Computed values

We ran SCAN0 on orthorhombic GeClI (Pnma) and found that its calculated E_g^dir is 4.086 eV. When LuTiNO2 (I212121) is calculated with r2SCAN, the calculated E_g^dir is 1.962 eV.